Calculations on the 12 O atoms (those within 4 Å of the defect) at interstitial H (charge -1; as H on metal; nearest metals Zn at 1.7 Å, Ga at 1.8 Å, Zn at 2.2 Å, Ga at 2.9 Å and Ga at 3.1 Å) in low-density amorphous InGaZnO$_{4}$ (5.53 g/cm³) with DFT-r2SCAN (remark: not checked against measurements; a learned potential made the glass; usually not the lowest form at this charge; without the cell's charged background, about 0.2 eV higher per unit of positive charge) yield an initial-state contribution to the mean oxygen 1s binding-energy shift from the same atoms in the absence of the defect of -0.17 eV.